## reaction SiH3Cl* → SiH2Cl* + H* on Si-terminated NbSi2(10-12) precovered with 7.8 CH3O per nm², 1.53 nm² cell
harmonic transition-state theory on r2SCAN+rVV10//rev-vdW-DF2 results
remark: the same calculation in rev-vdW-DF2 missed its lab check on clean surfaces' barriers; the surface itself rearranges; an adsorbed state may be short-lived; it may split as it lands; the layer rearranges into a higher form than its reference, and a lower one may exist; the barrier may be far too high, as the top wasn't joined to the reactant; no saddle, as the path falls straight to the products
log10 of the forward rate constant in s⁻¹ (200 °C): 1.3
log10 of the forward rate constant in s⁻¹ (300 °C): 2.9
log10 of the forward rate constant in s⁻¹ (400 °C): 3.9

## tetragonal hafnium oxide, Ca on the Hf site (Ca_Hf)
DD-RSH-CAM results
displacement of the Ca atom from the lattice site (charge 0): 0.10 Å